Calculations on v_Hf in Hf2RuPdBi2 (space group I-42d, no. 122) with r2SCAN with HSE06 band edges (remark: further charges may be stable) yield a N_unpaired (q = 0) of 0.00, a N_unpaired (q = -1) of 1, a N_unpaired (q = -3) of 1 and a N_unpaired (q = -4) of 0.00.
Calculations on v_W in scheelite CaWO4 with r2SCAN with HSE06 band edges yield a N_unpaired (q = +2) of 0.00, a N_unpaired (q = +1) of 1, a N_unpaired (q = 0) of 0.00, a N_unpaired (q = -1) of 1, a N_unpaired (q = -2) of 2 and a N_unpaired (q = -3) of 1.